Relaxed structures from a DFT study of a free-standing (101) film of 6 cation layers cut from tetragonal (P42/nmc) ZrO2; indexed on a 3.6 × 3.6 × 5.2 Å cell, bare, doped with 1 Ce for Zr per 45 Å² cell

They can include metastable forms, forms that only their symmetry keeps from distorting, and reference structures, such as a clean host or a free molecule. Many lattices were held, and may come from another functional. Learned potentials proposed many of the starting structures, and made any amorphous part.

A film (1 Ce, 48 O and 23 Zr atoms), relaxed in r2SCAN+rVV10:
72
Lattice="7.1895 0 0 3.5947 6.3247 0 0 0 30.5" pbc="T T F"
O 3.605 0.267 7.019
O 7.199 0.267 7.019
O 5.378 3.763 7.218
O 8.973 3.763 7.219
Zr 3.585 4.71 7.836
Zr 7.179 4.71 7.837
Zr 5.358 1.45 7.957
Zr 1.763 1.45 7.957
O 3.573 2.34 8.522
O 7.168 2.34 8.522
O 5.389 5.898 8.773
O 8.984 5.898 8.773
O 3.588 4.493 9.925
O 7.183 4.492 9.926
O 1.778 1.708 10.178
O 5.372 1.708 10.178
Zr 3.575 2.606 10.772
Zr 7.169 2.605 10.775
Zr 5.376 5.726 10.832
Zr 8.971 5.726 10.832
O 3.579 0.282 11.41
O 7.173 0.282 11.408
O 5.382 3.833 11.677
O 8.976 3.833 11.677
O 3.583 2.409 12.867
O 7.177 2.408 12.869
O 5.378 5.979 13.163
O 8.972 5.979 13.163
Zr 3.58 0.533 13.739
Zr 7.175 0.53 13.744
Zr 5.377 3.672 13.765
Zr 8.974 3.672 13.765
O 3.581 4.534 14.347
O 7.176 4.535 14.35
O 1.786 1.792 14.637
O 5.378 1.792 14.637
O 7.177 0.348 15.821
O 3.583 0.351 15.822
O 5.38 3.934 16.109
O 8.974 3.934 16.109
Zr 1.788 1.612 16.714
Zr 5.377 1.612 16.714
Zr 3.583 4.794 16.707
Zr 7.177 4.796 16.686
O 3.582 2.491 17.293
O 7.177 2.487 17.293
O 5.374 6.061 17.594
O 8.98 6.06 17.594
O 3.583 4.627 18.787
O 7.176 4.638 18.772
O 1.788 1.865 19.045
O 5.375 1.866 19.044
Zr 3.581 2.729 19.649
Zr 7.176 2.746 19.602
Zr 5.387 5.876 19.682
Zr 8.964 5.877 19.682
O 3.582 0.436 20.266
O 7.176 0.461 20.278
O 5.38 3.977 20.522
O 8.973 3.978 20.521
O 3.582 2.617 21.731
O 7.178 2.604 21.661
O 5.312 6.035 21.997
O 9.041 6.034 21.998
Zr 7.177 0.781 22.505
Zr 5.348 3.803 22.606
Zr 9.005 3.803 22.605
Ce 3.582 0.663 22.804
O 7.177 4.64 23.329
O 3.582 4.593 23.382
O 1.677 1.877 23.481
O 5.488 1.877 23.48

A film (1 Ce, 48 O and 23 Zr atoms), relaxed in r2SCAN+rVV10:
72
Lattice="7.1895 0 0 3.5947 6.3247 0 0 0 30.5" pbc="T T F"
O 3.533 0.246 7.017
O 7.129 0.247 7.02
O 5.38 3.742 7.225
O 8.975 3.743 7.225
Zr 3.574 4.692 7.841
Zr 7.168 4.693 7.84
Zr 1.827 1.432 7.959
Zr 5.422 1.433 7.96
O 3.598 2.318 8.527
O 7.193 2.32 8.526
O 5.359 5.88 8.777
O 8.952 5.88 8.776
O 3.57 4.472 9.928
O 7.165 4.473 9.929
O 1.798 1.688 10.182
O 5.394 1.688 10.182
Zr 3.596 2.585 10.778
Zr 7.191 2.586 10.775
Zr 5.386 5.707 10.835
Zr 8.98 5.707 10.835
O 3.588 0.262 11.411
O 7.183 0.261 11.414
O 5.375 3.813 11.68
O 8.971 3.813 11.68
O 3.583 2.387 12.872
O 7.177 2.388 12.87
O 5.384 5.957 13.166
O 8.979 5.957 13.166
Zr 3.586 0.509 13.747
Zr 7.181 0.512 13.741
Zr 5.385 3.65 13.767
Zr 8.977 3.651 13.767
O 7.181 4.513 14.35
O 3.586 4.514 14.352
O 1.786 1.771 14.639
O 5.384 1.77 14.639
O 3.586 0.327 15.823
O 7.181 0.33 15.824
O 5.384 3.912 16.111
O 8.98 3.912 16.111
Zr 1.787 1.59 16.716
Zr 5.388 1.59 16.716
Zr 3.588 4.775 16.688
Zr 7.182 4.772 16.708
O 3.588 2.465 17.296
O 7.182 2.469 17.295
O 5.389 6.038 17.595
O 8.974 6.038 17.595
O 3.587 4.615 18.773
O 7.183 4.605 18.789
O 1.787 1.843 19.046
O 5.389 1.843 19.047
Zr 3.588 2.724 19.604
Zr 7.183 2.707 19.65
Zr 5.377 5.855 19.683
Zr 8.989 5.855 19.683
O 3.588 0.439 20.28
O 7.183 0.413 20.267
O 5.385 3.955 20.523
O 8.981 3.955 20.523
O 3.589 2.582 21.663
O 7.183 2.594 21.733
O 5.453 6.012 21.999
O 8.914 6.012 21.998
Zr 3.588 0.758 22.507
Zr 5.418 3.78 22.607
Zr 8.949 3.78 22.606
Ce 7.183 0.64 22.805
O 3.589 4.618 23.331
O 7.184 4.571 23.383
O 1.899 1.854 23.482
O 5.279 1.854 23.483

A film (1 Ce, 48 O and 23 Zr atoms), relaxed in r2SCAN+rVV10:
72
Lattice="7.1895 0 0 3.5947 6.3247 0 0 0 30.5" pbc="T T F"
O 3.626 0.291 6.998
O 7.207 0.293 7
O 5.402 3.792 7.199
O 8.997 3.783 7.204
Zr 3.611 4.736 7.817
Zr 7.202 4.736 7.817
Zr 1.796 1.483 7.941
Zr 5.392 1.465 7.936
O 3.603 2.363 8.504
O 7.192 2.364 8.504
O 5.408 5.925 8.751
O 9.002 5.92 8.757
O 3.608 4.517 9.906
O 7.203 4.517 9.906
O 1.803 1.735 10.154
O 5.398 1.725 10.161
Zr 3.603 2.629 10.752
Zr 7.192 2.629 10.752
Zr 5.4 5.746 10.809
Zr 8.995 5.75 10.818
O 3.597 0.305 11.39
O 7.202 0.305 11.39
O 5.404 3.856 11.653
O 8.998 3.851 11.656
O 3.619 2.431 12.847
O 7.188 2.431 12.848
O 5.398 5.984 13.147
O 8.994 6.004 13.133
Zr 3.596 0.552 13.718
Zr 7.199 0.552 13.718
Zr 5.398 3.691 13.747
Zr 8.993 3.684 13.739
O 3.589 4.553 14.332
O 7.208 4.554 14.331
O 1.808 1.813 14.6
O 5.401 1.798 14.617
O 3.562 0.371 15.798
O 7.242 0.371 15.797
O 8.993 3.91 16.1
O 5.399 3.961 16.06
Zr 1.804 1.626 16.701
Zr 5.399 1.626 16.682
Zr 3.595 4.808 16.663
Zr 7.201 4.808 16.663
O 3.631 2.506 17.282
O 7.167 2.504 17.285
O 8.998 6.074 17.503
O 5.4 6.043 17.583
O 3.524 4.646 18.758
O 7.28 4.646 18.755
O 1.806 1.908 18.965
O 5.399 1.79 19.064
Zr 3.608 2.736 19.61
Zr 7.195 2.736 19.613
Zr 5.399 5.854 19.646
Zr 8.993 5.857 19.625
O 3.537 0.457 20.261
O 7.26 0.458 20.259
O 5.406 3.958 20.4
O 8.994 3.936 20.539
O 3.647 2.58 21.711
O 7.166 2.576 21.718
O 8.993 6.185 21.743
O 5.396 6.024 21.984
Zr 3.626 0.631 22.492
Zr 7.157 0.622 22.489
Zr 8.998 3.711 22.604
Ce 5.403 3.755 22.726
O 3.435 4.831 23.297
O 7.365 4.83 23.295
O 1.828 1.836 23.399
O 5.405 1.651 23.502

A film (1 Ce, 48 O and 23 Zr atoms), relaxed in r2SCAN+rVV10:
72
Lattice="7.1895 0 0 3.5947 6.3247 0 0 0 30.7" pbc="T T F"
O 3.595 0.257 7.007
O 7.169 0.255 7.007
O 8.998 3.746 7.212
O 5.403 3.759 7.205
Zr 3.605 4.699 7.827
Zr 7.195 4.7 7.827
Zr 5.419 1.426 7.941
Zr 1.825 1.451 7.948
O 3.615 2.329 8.512
O 7.202 2.329 8.509
O 5.393 5.892 8.758
O 8.987 5.884 8.768
O 3.599 4.482 9.914
O 7.195 4.482 9.915
O 1.81 1.703 10.162
O 5.408 1.69 10.171
Zr 3.613 2.594 10.763
Zr 7.2 2.594 10.761
Zr 5.402 5.714 10.815
Zr 8.996 5.719 10.829
O 3.598 0.273 11.397
O 7.207 0.269 11.404
O 5.397 3.826 11.661
O 8.995 3.819 11.668
O 3.624 2.399 12.86
O 7.176 2.4 12.854
O 8.993 5.978 13.148
O 5.404 5.947 13.163
Zr 3.597 0.522 13.739
Zr 7.206 0.522 13.733
Zr 8.996 3.656 13.749
Zr 5.399 3.667 13.753
O 3.588 4.525 14.345
O 7.213 4.514 14.356
O 1.8 1.79 14.604
O 5.405 1.772 14.636
O 3.541 0.336 15.808
O 7.261 0.334 15.813
O 9.004 3.882 16.123
O 5.39 3.953 16.071
Zr 1.796 1.613 16.717
Zr 5.405 1.62 16.687
Zr 3.598 4.78 16.684
Zr 7.2 4.768 16.683
O 7.16 2.498 17.249
O 3.639 2.479 17.295
O 8.993 6.034 17.483
O 5.406 6.045 17.635
O 3.605 4.611 18.817
O 7.194 4.602 18.804
O 1.786 1.969 18.955
O 5.414 1.831 19.085
Zr 3.587 2.698 19.653
Zr 5.447 5.792 19.686
Ce 8.993 5.873 19.723
Zr 7.198 2.712 19.769
O 3.48 0.543 20.357
O 7.382 0.476 20.413
O 5.44 3.961 20.551
O 8.894 3.836 20.689
O 3.675 2.643 21.722
O 6.982 2.469 21.838
O 8.999 6.157 22.048
O 5.496 5.944 22.133
Zr 7.37 0.535 22.582
Zr 3.661 0.848 22.652
Zr 5.419 3.731 22.704
Zr 8.968 3.795 22.755
O 3.554 4.75 23.348
O 1.795 1.821 23.431
O 7.244 4.55 23.445
O 5.063 1.938 23.693

A film (1 Ce, 48 O and 23 Zr atoms), relaxed in r2SCAN+rVV10:
72
Lattice="7.1895 0 0 3.5947 6.3247 0 0 0 30.6" pbc="T T F"
O 3.551 0.248 7.028
O 7.137 0.246 7.019
O 5.38 3.744 7.227
O 8.969 3.741 7.229
Zr 3.575 4.693 7.844
Zr 7.168 4.691 7.843
Zr 1.812 1.435 7.966
Zr 5.405 1.427 7.963
O 3.591 2.325 8.525
O 7.184 2.313 8.538
O 5.356 5.88 8.779
O 8.961 5.877 8.781
O 3.571 4.472 9.937
O 7.164 4.473 9.928
O 1.796 1.688 10.185
O 5.379 1.685 10.187
Zr 3.588 2.587 10.778
Zr 7.181 2.583 10.785
Zr 5.38 5.704 10.838
Zr 8.975 5.705 10.841
O 3.58 0.252 11.432
O 7.177 0.27 11.403
O 5.382 3.812 11.683
O 8.958 3.81 11.683
O 3.581 2.39 12.864
O 7.171 2.384 12.89
O 5.367 5.952 13.167
O 8.982 5.955 13.164
Zr 3.578 0.509 13.742
Zr 7.174 0.504 13.747
Zr 5.373 3.648 13.775
Zr 8.972 3.647 13.773
O 7.176 4.534 14.331
O 3.576 4.5 14.373
O 1.815 1.763 14.639
O 5.344 1.759 14.642
O 7.181 0.339 15.803
O 3.573 0.319 15.861
O 5.404 3.914 16.095
O 8.944 3.904 16.103
Zr 1.793 1.571 16.714
Zr 5.366 1.569 16.712
Zr 3.578 4.766 16.719
Zr 7.175 4.762 16.685
O 3.585 2.512 17.229
O 7.17 2.46 17.317
O 5.288 6.011 17.601
O 9.057 6.018 17.592
O 3.556 4.577 18.834
O 7.183 4.746 18.781
O 1.902 1.737 19.046
O 5.259 1.722 19.058
Zr 3.581 2.725 19.701
Ce 7.172 2.688 19.707
Zr 5.413 5.843 19.706
Zr 8.955 5.847 19.715
O 7.195 0.379 20.35
O 3.578 0.346 20.451
O 5.369 3.936 20.583
O 8.956 3.939 20.616
O 3.578 2.557 21.737
O 7.126 2.503 21.919
O 5.362 6.035 22.035
O 9.016 6.097 22.025
Zr 7.227 0.555 22.6
Zr 3.609 0.669 22.627
Zr 5.359 3.697 22.717
Zr 8.962 3.712 22.727
O 7.186 4.682 23.332
O 3.565 4.662 23.369
O 1.844 1.816 23.522
O 5.194 1.853 23.581

A film (1 Ce, 48 O and 23 Zr atoms), relaxed in r2SCAN+rVV10:
72
Lattice="7.1895 0 0 3.5947 6.3247 0 0 0 30.6" pbc="T T F"
O 3.633 0.247 7.024
O 7.242 0.244 7.015
O 5.391 3.74 7.224
O 8.981 3.745 7.221
Zr 3.599 4.692 7.84
Zr 7.196 4.689 7.84
Zr 1.754 1.425 7.957
Zr 5.346 1.438 7.961
O 3.575 2.326 8.519
O 7.172 2.314 8.532
O 5.406 5.876 8.778
O 9.01 5.882 8.774
O 3.603 4.472 9.932
O 7.203 4.473 9.925
O 1.789 1.686 10.182
O 5.371 1.689 10.18
Zr 3.578 2.587 10.775
Zr 7.176 2.582 10.78
Zr 5.385 5.705 10.837
Zr 8.98 5.704 10.832
O 3.588 0.254 11.427
O 7.181 0.271 11.398
O 5.404 3.812 11.679
O 8.982 3.812 11.681
O 3.595 2.392 12.861
O 7.189 2.387 12.885
O 5.376 5.958 13.161
O 8.99 5.955 13.162
Zr 3.589 0.511 13.738
Zr 7.182 0.507 13.742
Zr 5.384 3.65 13.769
Zr 8.983 3.652 13.772
O 7.183 4.536 14.328
O 3.591 4.503 14.369
O 1.827 1.764 14.637
O 5.358 1.765 14.636
O 7.183 0.342 15.799
O 3.596 0.322 15.856
O 5.414 3.909 16.098
O 8.956 3.916 16.095
Zr 1.802 1.573 16.708
Zr 5.376 1.575 16.71
Zr 3.593 4.77 16.715
Zr 7.183 4.766 16.681
O 3.586 2.514 17.226
O 7.187 2.464 17.313
O 5.304 6.022 17.589
O 9.071 6.016 17.597
O 3.616 4.581 18.83
O 7.178 4.75 18.778
O 5.269 1.742 19.044
O 1.909 1.728 19.052
Zr 3.588 2.729 19.697
Ce 7.188 2.693 19.705
Zr 8.941 5.848 19.701
Zr 5.402 5.852 19.712
O 7.162 0.382 20.347
O 3.587 0.353 20.445
O 5.408 3.947 20.615
O 8.995 3.94 20.579
O 3.601 2.562 21.733
O 7.244 2.507 21.916
O 8.991 6.038 22.028
O 5.342 6.109 22.025
Zr 7.117 0.557 22.597
Zr 3.552 0.677 22.624
Zr 5.403 3.718 22.724
Zr 9.003 3.703 22.714
O 7.174 4.685 23.331
O 3.607 4.672 23.362
O 5.344 1.818 23.516
O 1.998 1.867 23.585

A film (1 Ce, 48 O and 23 Zr atoms), relaxed in r2SCAN+rVV10:
72
Lattice="7.1895 0 0 3.5947 6.3247 0 0 0 30.6" pbc="T T F"
O 3.407 0.224 6.997
O 7.16 0.282 7.13
O 9.005 3.788 7.244
O 5.368 3.721 7.279
Zr 3.568 4.679 7.882
Zr 7.184 4.722 7.895
Zr 1.855 1.381 7.987
Zr 5.491 1.52 8.027
O 7.235 2.409 8.545
O 3.612 2.284 8.598
O 5.408 5.851 8.848
O 8.871 5.923 8.799
O 3.528 4.492 9.932
O 7.19 4.482 10.041
O 1.777 1.679 10.223
O 5.462 1.718 10.212
Zr 3.606 2.578 10.841
Zr 7.232 2.593 10.821
Zr 5.423 5.713 10.896
Zr 8.981 5.699 10.857
O 3.61 0.349 11.371
O 7.194 0.255 11.489
O 5.278 3.815 11.732
O 9.066 3.796 11.735
O 7.179 2.533 12.915
O 3.591 2.369 12.977
O 5.531 5.866 13.214
O 8.855 5.859 13.211
Zr 5.41 3.662 13.836
Zr 8.966 3.663 13.84
Zr 3.601 0.546 13.894
Ce 7.187 0.492 13.863
O 3.594 4.508 14.461
O 7.188 4.423 14.602
O 1.803 1.772 14.761
O 5.38 1.771 14.76
O 3.593 0.332 15.942
O 7.184 0.33 16.088
O 5.358 3.888 16.28
O 9.018 3.89 16.279
Zr 7.188 4.758 16.847
Zr 1.795 1.588 16.882
Zr 5.394 1.588 16.884
Zr 3.594 4.739 16.873
O 7.19 2.494 17.436
O 3.594 2.435 17.487
O 5.453 6.028 17.753
O 8.916 6.028 17.756
O 3.587 4.611 18.935
O 7.179 4.59 18.969
O 1.784 1.828 19.2
O 5.407 1.83 19.199
Zr 3.596 2.701 19.793
Zr 7.191 2.708 19.792
Zr 5.407 5.825 19.843
Zr 8.986 5.825 19.844
O 3.602 0.42 20.432
O 7.196 0.389 20.449
O 5.353 3.936 20.696
O 8.993 3.935 20.695
O 7.167 2.537 21.844
O 3.57 2.529 21.855
O 5.411 6.091 22.094
O 8.987 6.09 22.095
Zr 7.222 0.649 22.658
Zr 3.627 0.656 22.668
Zr 5.381 3.719 22.784
Zr 8.975 3.719 22.783
O 3.591 4.676 23.396
O 7.186 4.664 23.405
O 1.744 1.838 23.603
O 5.351 1.838 23.602

A film (1 Ce, 48 O and 23 Zr atoms), relaxed in r2SCAN+rVV10:
72
Lattice="7.1895 0 0 3.5947 6.3247 0 0 0 30.5" pbc="T T F"
O 3.606 0.263 6.985
O 7.1 0.253 6.977
O 5.39 3.729 7.184
O 8.983 3.75 7.18
Zr 3.588 4.694 7.806
Zr 7.175 4.694 7.805
Zr 5.418 1.42 7.904
Zr 1.828 1.452 7.922
O 3.586 2.332 8.498
O 7.214 2.321 8.497
O 5.37 5.9 8.699
O 8.968 5.859 8.752
O 3.651 4.478 9.889
O 7.105 4.474 9.883
O 5.396 1.704 10.113
O 1.805 1.654 10.157
Zr 3.601 2.581 10.732
Zr 7.195 2.577 10.73
Zr 5.392 5.715 10.793
Zr 8.989 5.737 10.789
O 3.623 0.275 11.368
O 7.162 0.281 11.365
O 8.978 3.804 11.534
O 5.385 3.8 11.676
O 3.601 2.379 12.873
O 7.176 2.379 12.873
O 5.39 6.023 13.047
O 8.987 5.966 13.173
Zr 5.39 3.612 13.735
Zr 3.572 0.488 13.794
Zr 7.21 0.488 13.795
Ce 8.984 3.653 13.774
O 3.72 4.597 14.425
O 7.06 4.597 14.424
O 1.795 1.619 14.716
O 5.388 1.789 14.664
O 3.678 0.329 15.888
O 7.103 0.33 15.888
O 8.984 3.901 16.162
O 5.39 3.839 16.279
Zr 1.792 1.579 16.806
Zr 5.389 1.585 16.771
Zr 3.605 4.773 16.776
Zr 7.174 4.773 16.776
O 3.559 2.447 17.384
O 7.217 2.447 17.385
O 5.39 6.029 17.628
O 8.987 6.011 17.688
O 3.63 4.601 18.858
O 7.158 4.603 18.858
O 5.387 1.837 19.103
O 1.792 1.793 19.153
Zr 3.591 2.701 19.697
Zr 7.182 2.702 19.702
Zr 5.382 5.825 19.767
Zr 8.974 5.827 19.757
O 3.597 0.398 20.359
O 7.164 0.395 20.36
O 5.403 3.931 20.621
O 8.989 3.938 20.589
O 3.594 2.534 21.757
O 7.217 2.526 21.764
O 5.379 6.099 21.993
O 8.972 6.072 22.029
Zr 7.152 0.645 22.576
Zr 3.565 0.662 22.58
Zr 5.395 3.721 22.7
Zr 8.988 3.714 22.688
O 3.599 4.668 23.313
O 7.178 4.661 23.316
O 1.838 1.836 23.523
O 5.414 1.834 23.506

A film (1 Ce, 48 O and 23 Zr atoms), relaxed in r2SCAN+rVV10:
72
Lattice="7.1895 0 0 3.5947 6.3247 0 0 0 30.6" pbc="T T F"
O 7.143 0.248 7.016
O 3.552 0.251 7.02
O 8.981 3.735 7.225
O 5.387 3.753 7.214
Zr 3.584 4.693 7.837
Zr 7.175 4.693 7.837
Zr 5.418 1.423 7.95
Zr 1.825 1.446 7.965
O 3.611 2.325 8.526
O 7.186 2.321 8.525
O 5.368 5.88 8.774
O 8.964 5.882 8.769
O 3.56 4.478 9.927
O 7.194 4.478 9.926
O 1.802 1.703 10.172
O 5.396 1.669 10.19
Zr 3.608 2.589 10.78
Zr 7.184 2.588 10.779
Zr 5.39 5.706 10.827
Zr 8.985 5.713 10.831
O 3.578 0.261 11.422
O 7.202 0.262 11.423
O 5.382 3.826 11.654
O 8.977 3.805 11.688
O 3.655 2.388 12.869
O 7.117 2.389 12.868
O 8.983 5.985 13.138
O 5.389 5.924 13.187
Zr 3.589 0.506 13.742
Zr 7.188 0.506 13.741
Zr 5.388 3.66 13.776
Zr 8.983 3.681 13.751
O 3.559 4.529 14.344
O 7.218 4.529 14.345
O 1.792 1.764 14.537
O 5.388 1.763 14.685
O 3.601 0.323 15.864
O 7.176 0.323 15.864
O 5.388 3.997 16.025
O 8.984 3.914 16.166
Zr 5.389 1.552 16.735
Ce 1.794 1.601 16.762
Zr 3.612 4.758 16.789
Zr 7.166 4.758 16.788
O 3.725 2.557 17.415
O 7.053 2.558 17.415
O 5.389 5.89 17.713
O 8.983 6.053 17.651
O 3.503 4.617 18.894
O 7.273 4.618 18.894
O 1.795 1.832 19.14
O 5.391 1.756 19.259
Zr 3.607 2.718 19.749
Zr 7.174 2.719 19.753
Zr 5.394 5.833 19.814
Zr 8.986 5.838 19.783
O 3.557 0.4 20.413
O 7.227 0.396 20.414
O 5.39 3.944 20.601
O 8.98 3.921 20.678
O 3.638 2.541 21.802
O 7.137 2.534 21.807
O 8.987 6.11 22.024
O 5.394 6.044 22.086
Zr 7.2 0.642 22.615
Zr 3.595 0.657 22.619
Zr 5.391 3.702 22.737
Zr 8.983 3.736 22.742
O 3.578 4.67 23.36
O 7.203 4.664 23.363
O 1.795 1.83 23.517
O 5.376 1.836 23.584
